{"formula": "Al on Zr's site in amorphous Ni50Zr50", "case": "mean over sites", "xc": "r2SCAN", "remark": "not checked against measurements; a learned potential made the glass; some hops differ from the host atom's; only 2 sites gave a value; sites were chosen for an easy hop of the host's atom", "energy gained on bringing a Zr vacancy from far away to a neighbouring site [eV]": -0.15}
{"formula": "Rh_Zr in a-ZrB₂", "case": "sample mean, one value per site", "xc": "RPBE on r2SCAN geometries", "remark": "not checked against measurements; a learned potential made the glass; some hops differ from the host atom's; sites were chosen for an easy hop of the host's atom", "energy gained on bringing a Zr vacancy from far away to a neighbouring site [eV]": 0.12, "Q − Q_self for the vacancy hop, with Zr as the self-diffusing atom (barrier difference less binding) [eV]": -0.22}
{"formula": "Ir_Zr in a-Ru₅₀Zr₅₀", "case": "sample mean, one value per site", "xc": "PBEsol on r2SCAN geometries", "remark": "not checked against measurements; a learned potential made the glass; only 1 site gave a value; sites were chosen for an easy hop of the host's atom", "energy gained on bringing a Zr vacancy from far away to a neighbouring site [eV]": -0.01, "vacancy exchange barrier with a neighboring Zr vacancy [eV]": 0.50}
{"formula": "Cu_Zr in a-Ru₅₀Zr₅₀", "case": "sample mean, one value per site", "xc": "RPBE on r2SCAN geometries", "remark": "not checked against measurements; a learned potential made the glass; only 1 site gave a value; sites were chosen for an easy hop of the host's atom", "energy gained on bringing a Zr vacancy from far away to a neighbouring site [eV]": -0.12, "vacancy exchange barrier with a neighboring Zr vacancy [eV]": 0.31}